1. N dangling bond (backed by two Si) near the interface of SiO2 on Si3N4 (model 2), 5.1 Å into the amorphous Si3N4 from interface 1: HISS (remark: one site in one model; the same calculation in HSE06 missed its lab check) trap energy E_T − E_V for the 0/-1 transition, with respect to the a-Si3N4 valence band 1.64 eV